{"formula": "monoclinic Th4N4ClF3", "sg": "Cm", "xc": "PBEsol", "remark": "doubtful: the cell and its end members may not have kept one structure", "mixing enthalpy with respect to R-3m ThNF and R-3m ThNCl [meV per atom]": 45.93}